{"formula": "cubic intermetallic ZrTa2", "sg": "Fd-3m, #227", "xc": "revPBE", "density of states within about 0.2 eV of the Fermi energy [states/eV per atom]": 2.109}
{"formula": "cubic intermetallic Ni2CoSn", "sg": "F-43m, #216", "xc": "PBE", "remark": "not the ground state", "density of states within about 0.2 eV of the Fermi energy [states/eV per atom]": 1.437, "average Fermi velocity [10⁵ m/s]": 2.103, "spin polarisation in the vicinity of the Fermi level [%]": -58.23, "largest local magnetic moment (spin contribution) [μB]": 1.006}
{"formula": "CsCl-type NiAl", "xc": "rSCAN", "density of states within about 0.2 eV of the Fermi energy [states/eV per atom]": 0.396, "average Fermi velocity [10⁵ m/s]": 7.299}
{"formula": "tetragonal cesium mercury arsenide CsHg4As3", "sg": "P4/mmm, #123", "xc": "LDA", "density of states within about 0.2 eV of the Fermi energy [states/eV per atom]": 0.384}